Computed values

- (100)-oriented Li₂BaAs₂ surface (space group I4/mmm), 9.0 Å thick layer: HSE03 electron affinity χ 2.26 eV
- (100)-oriented Cs₃AgF₄ surface (space group Immm), 4.0 Å thick layer: HSE06 electron affinity χ 0.68 eV
- (100)-oriented BaCaZnBi₂ surface (space group Cmc2₁), 9.5 Å thick layer: HSE06 electron affinity χ 2.99 eV
- 2H-tungsten telluride, free-standing 2D crystal, N = 4 layers: LDA electron affinity χ 3.98 eV
- (100)-oriented cadmium metagermanate perovskite surface, 10.6 Å thick layer: HSEsol+SOC electron affinity χ 4.23 eV
- (010)-oriented PbCuF₄ surface (space group C2/m), 5.7 Å thick layer: HSE06 (remark: doubtful: the cells may differ in a second way, such as a distortion that only some of them made, so their differences needn't come from the stated change) electron affinity χ 4.28 eV
- Mg2TaN3 (space group Cmc21), (100) surface, 15.2 Å film: optB86b-vdW electron affinity χ 2.22 eV
- AsP₃, Pb on the As site in a sheet, 1 of 12 replaced: r2SCAN (remark: doubtful) electron affinity χ 5.32 eV
- (100)-oriented BaAgBi surface (space group P4/nmm), 5.0 Å thick layer: HSE06 electron affinity χ 2.46 eV
- thallium(I) hexafluoroantimonate (TlSbF₆) (space group C2/m), (100) facet, 3.8 Å thick layer: PBEsol electron affinity χ 4.10 eV
- (100)-oriented In₂Ga₂AlN₅ surface (space group C2), 7.4 Å thick layer: PBEsol electron affinity χ 3.88 eV
- barium silicofluoride (BaSiF₆) (space group Fm-3m), (001) facet, 12.8 Å thick layer: r2SCAN+D4+SOC electron affinity χ 1.34 eV